Simulation summary

GaGeSe (R-3m), neutral Ga<sub>Ge</sub> defect, relative to the pure elements, supercell of 24 atoms
functional: HSE06+D3(BJ)
remark: doubtful: it includes the strain energy of another functional's geometry
formation energy E<sub>f</sub>: 0.71 eV

ScPdCuSn (F-43m), neutral Pd<sub>Cu</sub> defect, relative to the pure elements, supercell of 32 atoms
functional: vdW-DF2
remark: doubtful: it includes the strain energy of another functional's geometry
formation energy E<sub>f</sub>: -0.62 eV

MgScIr<sub>4</sub>Ga<sub>2</sub> (P4/mmm), neutral Ir<sub>Ga</sub> defect (site 1 of 2), relative to the pure elements, supercell of 32 atoms
functional: r2SCAN+SOC
formation energy E<sub>f</sub>: 2.93 eV

Ba<sub>2</sub>Au<sub>4</sub>AlGe<sub>3</sub> (P-4m2), neutral Ge<sub>Au</sub> defect (site 3 of 3), relative to the pure elements, supercell of 30 atoms
functional: HSE06
remark: doubtful: it includes the strain energy of another functional's geometry
formation energy E<sub>f</sub>: 0.35 eV

NaCu<sub>2</sub>H<sub>2</sub>Se<sub>2</sub>O<sub>10</sub> (C2/m), neutral V<sub>H</sub> defect, relative to the pure elements, supercell of 34 atoms
functional: r²SCAN
formation energy E<sub>f</sub>: 2.58 eV

WFe<sub>4</sub>Zn (F-43m), neutral Fe<sub>Zn</sub> defect, relative to the pure elements, supercell of 24 atoms
functional: OFR2
remark: doubtful: it includes the strain energy of another functional's geometry
formation energy E<sub>f</sub>: 0.11 eV

SrCu<sub>7</sub>O<sub>12</sub> (Im-3), neutral V<sub>Cu</sub> defect (4-fold site), relative to the pure elements, supercell of 40 atoms
functional: r²SCAN
formation energy E<sub>f</sub>: 5.91 eV

MgTaRuCo (F-43m), neutral Ru<sub>Mg</sub> defect, relative to the pure elements, supercell of 32 atoms
functional: PET-OMat-S (machine-learned potential)
formation energy E<sub>f</sub>: 1.48 eV

Sb<sub>8</sub>Se<sub>3</sub> (C2/m), neutral V<sub>Sb</sub> defect (site 3 of 4), Se-rich environment, 44 atoms per supercell
functional: BEEF-vdW
remark: doubtful: it includes the strain energy of another functional's geometry
formation energy E<sub>f</sub>: -0.02 eV

Hf<sub>2</sub>TiGeO<sub>8</sub> (P2/m), neutral Ti<sub>Hf</sub> defect, relative to the pure elements, supercell of 24 atoms
functional: SevenNet-l3i5 (machine-learned potential)
formation energy E<sub>f</sub>: 1.44 eV

W<sub>2</sub>Ru<sub>3</sub>Ir<sub>3</sub> (P-6m2), neutral V<sub>Ir</sub> defect, relative to the pure elements, supercell of 24 atoms
functional: PBEsol
formation energy E<sub>f</sub>: 3.80 eV

PdIn (C2/m), neutral In vacancy (next to 5 In and 6 Pd), 30-atom cell, In-rich
functional: HSE06
remark: doubtful: it includes the strain energy of another functional's geometry
formation energy E<sub>f</sub>: 2.15 eV

SnHfTe₄ (Cmc2₁), neutral tin vacancy, 36-atom cell, from the pure elements
functional: rVV10
remark: doubtful
formation energy E<sub>f</sub>: 1.39 eV

Zn<sub>2</sub>Ga<sub>3</sub>Al<sub>6</sub> (R-3m), neutral V<sub>Al</sub> defect (next to 9 Al and 3 Zn), relative to the pure elements, supercell of 44 atoms
functional: PET-OMAD-S (machine-learned potential)
formation energy E<sub>f</sub>: 0.57 eV

Sn<sub>2</sub>Ge<sub>6</sub>Se<sub>7</sub>Te (Pm), neutral Te<sub>i</sub> defect, relative to the pure elements, supercell of 32 atoms
functional: HSE06
remark: doubtful: it includes the strain energy of another functional's geometry
formation energy E<sub>f</sub>: 2.08 eV

TiRhCoZn (F-43m), neutral Rh-on-Co antisite, 32-atom cell, from the pure elements
functional: PBEsol
formation energy E<sub>f</sub>: -0.82 eV